* Mg2MnSe3 (space group Imm2), (100) surface, 8.4 Å film: DFT-PBEsol (remark: not the ground state) ionization energy 5.37 eV
* orthorhombic InAsS3 (space group Immm): revTPSS (remark: doubtful: it includes the strain energy of another functional's geometry) formation energy -0.02 eV per atom